Calculated properties

crystal & symmetry & system & functional & work function [eV] \\
\hline
Hf₅Si₃B & No. 193 & (101̄2) slab & DFT-r2SCAN & 4.0 \\
ScNi₄Ge & No. 216 & (100) slab, non-spin-polarized & DFT-r2SCAN & 3.7 \\
Rh2As & Fm-3m & (110) surface & r2SCAN+rVV10 & 4.8 \\
Sc₂Hf₂ZrSi₃ & No. 63 & (011) slab & DFT-r2SCAN & 3.7 \\
SrPd2As2 & I4/mmm & (112) surface & DFT-r2SCAN & 4.0 \\
Mo2ZnSi2 & P4/mbm & (201) surface & DFT-r2SCAN & 4.7 \\
dimolybdenum phosphide & No. 62 & (013) slab & DFT-r2SCAN & 4.6 \\
La₂Pt & No. 62 & (013) slab & DFT-r2SCAN & 2.5 \\